DFT results

| crystal | case | method | remark | result |
|---|---|---|---|---|
| C2H4 on an AlN(0001) slab with NH2 on three out of four top Al atoms and NH3 on the others | intact molecule, surface coverage 1.00 nm^-2 | r2SCAN+rVV10 | not checked against measurements; the slab has an unscreened polarization field | Ead (negative values indicate attraction to the surface) -0.23 eV |
| BCl3 on Si(100)(2×1) with a single OH and a single H on each dimer, the OH groups aligned on one side of the row | intact molecule, surface coverage 0.85 nm^-2 | ωB97M-V//r2SCAN+rVV10 | not checked against measurements; at best metastable, as a reacted form is lower in r2SCAN+rVV10 | Ead (negative values indicate attraction to the surface) -1.20 eV |
| COF2 adsorbed on the α-cristobalite SiO2 (101) surface (4.9 single silanols nm⁻²) | intact molecule, surface coverage 0.61 nm^-2 | rev-vdW-DF2//r2SCAN+rVV10 | the same calculation in r2SCAN+rVV10 missed its lab check; at best metastable, as a reacted form is lower in r2SCAN+rVV10 | Ead (negative values indicate attraction to the surface) -0.36 eV |
| O2 on the Mo/Si-terminated (110) surface of tetragonal MoSi2 | - | rev-vdW-DF2 | this method missed its lab check; some starts fell apart, so it may be short-lived | adsorption energy, with more negative values meaning stronger binding -2.80 eV; formation energy with H2O(g) and H2(g) as reference states 2.05 eV |